Simulation summary

DFT-r2SCAN run on Cu2Mn8Se9 (space group Cm) finished: volume = 23.7 Å³/atom
DFT-r2SCAN run on La2W3Mo2N9 (space group P4/mmm) finished: shear modulus = 147 GPa, Young's modulus = 373 GPa
r2SCAN+rVV10 run on RbK2Au3Bi2 (space group R-3m) finished: shear modulus = 12.2 GPa, Young's modulus = 31.3 GPa
r2SCAN+D4 run on C3O3N3Cl3 (space group Pbcn) finished: density = 2.03 g/cm³, energy above competing phases = 311 meV/atom
DFT-HSE06 run on AuAlS2 (space group P3m1) finished: calculated band gap = 2.19 eV
DFT-r2SCAN run on TiVMo2C4 (space group P-3m1) finished: formation energy = -0.46 eV/atom
DFT-PBE run on NaCuZnTe2 (space group P3m1) finished: density = 5.08 g/cm³, cohesive energy = 2.56 eV/atom
DFT-r2SCAN run on SrBiCo2O6 (space group P1) finished: magnetic moment = 0.50 μB/atom
DFT-PBE run on ZrBr (space group P4/nmm) finished: density = 5.23 g/cm³, energy above competing phases = 270 meV/atom, cohesive energy = 4.53 eV/atom, states at Fermi level = 0.98 per eV per atom
r2SCAN+U+rVV10 run on MoBr3 (space group P63/mcm) finished: formation energy = -0.86 eV/atom [measured: MoBr3 (phase not stated): formation enthalpy -283.7 kJ/mol (298.15 K, equilibrium measurements)]
r2SCAN+U run on Cr2NbVO8 (space group Imm2) finished: volume = 10.3 Å³/atom
DFT-r2SCAN run on CsLiF2 (space group C2/c) finished: density = 4.16 g/cm³, cohesive energy = 4.01 eV/atom
DFT-r2SCAN run on FeSbAs (space group Pmn2_1), non-spin-polarized finished: formation energy = 0.03 eV/atom
DFT-PBE run on BaAu2O4 (space group I41/a) finished: density = 8.92 g/cm³, cohesive energy = 4.01 eV/atom
DFT-PBE run on Mo2ReB2 (space group P4/mbm) finished: bulk modulus = 326 GPa
DFT-r2SCAN run on RbAuF6 (space group P42/mcm) finished: formation energy = -1.68 eV/atom